| formula | symmetry | theory | remark | net magnetic moment [μB per atom] |
|---|---|---|---|---|
| Ho2Re2C3 | C2/m | PBEsol | 4f moments left out | 0.00 |
| Ca2BeN2 | P21/c | r2SCAN | - | 0.00 |
| Nd$_2$O$_2$(O$_2$) | C2/m | r²SCAN+rVV10 | 4f moments left out | 0.00 |
| Cd$_4$BeS$_5$ | I$\bar{4}$ | r2SCAN | - | 0.00 |
| Sr3Ta5O15 | P4/mbm | r2SCAN | - | 0.00 |
| SrFe$_2$OS$_2$ | Pmmn | r2SCAN | - | 0.00 |
| Y-123 (yttrium barium copper oxide) | - | PBEsol | - | 0.00 |
| Ag$_2$HgGeTe$_3$Se | Cm | HSE06 | - | 0.00 |
| Zr6FeGa2 | P-62m | PBEsol | - | 0.00 |
| CdSnI$_4$ | P2/m | HSE06+D3 | - | 0.00 |
| orthorhombic LGSe | - | r2SCAN | - | 0.00 |
| K$_2$MgGeTe$_4$ | I$\bar{4}$2m | r²SCAN+rVV10 | - | 0.00 |
| Ca$_2$LaGeN | P4/mmm | r2SCAN | - | 0.00 |
| Ba$_2$CrNbO$_6$ | R$\bar{3}$m | r2SCAN | - | 0.00 |
| ZnIn$_2$GeN$_4$ | I$\bar{4}$2m | HSE06+D3 | - | 0.00 |
| ZrSeS | P3m1 | r²SCAN+D4 | - | 0.00 |
| Ti2AgC | P63/mmc | r2SCAN | the magnetic order is undecided | 0.14 |
| TmTa$_2$B$_6$ | P6/mmm | r2SCAN | 4f moments left out | 0.00 |
| Li$_4$Bi$_2$O$_5$ | P$\bar{1}$ | r2SCAN | - | 0.00 |
| Ba$_3$SrMg$_2$Te$_2$O$_{12}$ | R3m | r2SCAN | - | 0.00 |
| TbCu2Al3 | P6/mmm | r2SCAN | 4f moments left out | 0.00 |
| CuPt$_2$S$_4$ | P2/m | r2SCAN | - | 0.00 |
| GdPd$_2$O$_4$ | I4$_1$/a | r2SCAN | the magnetic order is undecided | 0.00 |
| BaLa$_8$Co$_4$ | I4/m | r2SCAN | - | 0.00 |